Calculated properties

- HfMoO₅ (space group #107): PBEsol (remark: doubtful) average electron effective mass 0.44 m_0
- rutile titanium(IV) oxide (space group #136): GFN1-xTB (tight binding) E − E(Pnma) -126.3 meV/atom